a-InGaZnO4, O atom (bonded to 2 In and 1 Ga; 2.79 Å from the defect) at an O vacancy (charge +2; the missing O was bonded to 1 In, 1 Ga and 1 Zn; nearest metals Zn at 2.3 Å, In at 2.6 Å, Ga at 2.7 Å, Zn at 3.2 Å and In at 3.4 Å) by r2SCAN (remark: not checked against measurements; a learned potential made the glass; without the cell's charged background, about 0.2 eV higher per unit of positive charge; with the core hole its sign may differ) => initial-state O 1s binding-energy shift (relative to its element's mean in the defect-free film) 0.15 eV, initial-state O 1s binding-energy shift (relative to the same atom without the defect) 0.30 eV
H_i in a-Ga-Zn-O (Ga:Zn = 1:2), E_F − E_CBM = 0, Δμ = 0 with respect to ½H2 by DD-PBE0 (remark: a learned potential made the glass; not checked against measurements) => standard deviation over sites of the formation energy (charge +1) 0.25 eV, standard deviation over sites of the formation energy (charge -1, counting only the hydride at -1) 0.28 eV
atomic F adlayer on Ni(111), surface cell area 0.85 nm² by rev-vdW-DF2 => work function (9.4 per nm²) 7.02 eV, mean Bader charge per adsorbate (9.4 per nm²) -0.61 e, work function (11.8 per nm²) 7.37 eV, mean Bader charge per adsorbate (11.8 per nm²) -0.60 e, work function (14.2 per nm²) 8.18 eV, mean Bader charge per adsorbate (14.2 per nm²) -0.56 e
F_O in amorphous In-Zn oxide (In:Zn = 2:1), where the host O had one 1.90 Å bond to Zn and two bonds to In of 2.05 and 2.08 Å by HSE06 (remark: a learned potential made the glass; not checked against measurements; one site in one model; the ion has left its site, so it's more like an interstitial near a neutral vacancy; includes a lasting rearrangement of the glass) => transition level below conduction band (+1/-1) -0.91 eV